DFT results

crystal  case  theory  remark  bulk-referenced out-of-plane strain between cation planes 1 and 2 (labeled from the higher-vacuum-level side) [%]  bulk-referenced out-of-plane strain between cation planes 2 and 3 (labeled from the higher-vacuum-level side) [%]  bulk-referenced out-of-plane strain between cation planes 3 and 4 (labeled from the higher-vacuum-level side) [%]  bulk-referenced out-of-plane strain between cation planes 4 and 5 (labeled from the higher-vacuum-level side) [%]  bulk-referenced out-of-plane strain between cation planes 5 and 6 (labeled from the higher-vacuum-level side) [%]  bulk-referenced out-of-plane strain between cation planes 6 and 7 (labeled from the higher-vacuum-level side) [%]
m-Hf0.5Zr0.5O2 (011) slab in vacuum (P21/c, 8 cation layers)  alternating Hf and Zr planes, 1 × (2 N substituted for 3 O) per 38 Å² cell on each surface  r2SCAN+rVV10  not checked against measurements  -10.6  -0.4  -0.1  0.5  0.1  -0.7